{"compound": "In3Al2GaP5As", "space_group": "P1", "method": "WC", "remark": "doubtful: it includes the strain energy of another functional's geometry", "ΔH_mix relative to In3Ga3P5As (Cm) and In3Al3P5As (Cm) [meV atom⁻¹]": 0.969}